Simulation summary

mTASK predicts that a sheet of Sb2SeTe2 has a calculated widest gap near the Fermi level of 1.139 eV and a calculated gap between filled and empty levels of 1.139 eV.

HSE06 predicts that a thin film exposing the (110) face of Ba-Sr-Zn compound BaSr2Zn (approximately 8 Å thick, indexed in the ordered unit cell, with La on the outermost Ba sites) has a density of states within about 0.2 eV of the Fermi level of 0.867 states/eV per atom.

AM05 predicts that O substituting for P (site 4 of 7) in In4Al3P7 (space group R3m) (1 in 21) (remark: doubtful: the moment doesn't fit the electron count, so bands are partly filled on this k-mesh) has a net spin moment of the cell of 0.756 μB and a largest spin moment on one atom of 0.047 μB.

rMS-RPBEl predicts that a (100)-oriented surface of HfNb2B4 (hafnium niobium boride) (space group Immm) (film 7.9 angstroms in thickness) (remark: doubtful: it includes the strain energy of another functional's geometry) has a surface energy of 3.35 J/m².

PBEsol predicts that a (100)-oriented surface of Ti2WB2 (titanium tungsten boride) (space group P4/mbm) (film 12.0 angstroms in thickness) has a work function of 3.92 eV.

r2SCAN+rVV10 gives gold at the nickel position (Au_Ni) in La3NiAlS7 (lanthanum nickel aluminum sulfide) (space group P6_3) (1 of 4 replaced) (remark: not the ground state; doubtful: the run may have ended in a false, metastable or unconverged electronic or spin state) a net spin moment of the cell of 7 μB and a largest spin moment on one atom of 1.426 μB.

HSE06 predicts that gallium at the germanium position (Ga_Ge) in GePdSe3 (space group C2/m) (1 of 6 replaced) has a calculated widest gap near the Fermi level of 1.416 eV and a calculated gap between filled and empty levels of 0.000 eV.

r2SCAN predicts that silicon at the oxygen position (Si_O) in delafossite CuO2Y (space group R-3m) (6.25% Si substitution) has a net spin moment of the cell of 2 μB and a largest spin moment on one atom of 0.340 μB.

r2SCAN predicts that a thin film exposing the (010) face of YbPd2Si (ytterbium palladium silicide) (~10 Å thick, outermost Pd replaced by Pt) (remark: doubtful: the average over energy may be far from the value at the Fermi level itself, and can even change the other way) has a density of states within about 0.2 eV of the Fermi level of 2.600 states/eV per atom.

r2SCAN gives the Hf-Mn-Pd compound Hf3MnPd2 (space group P4mm) a volume of 18.1 Å³ per atom.

r2SCAN+SOC gives a (11-20)-oriented surface of Sr-Ti-Sn compound SrTiSn3 (space group P6_3/mmc) (film 6.9 angstroms in thickness) a density of states within about 0.2 eV of the Fermi level of 0.833 states/eV per atom.

r2SCAN gives a neutral Cd-on-Hg antisite (site 1 of 3) in MgCdHg6S8 (space group P-42m) (32-atom cell) a calculated widest gap near the Fermi level of 0.579 eV and a calculated gap between filled and empty levels of 0.579 eV.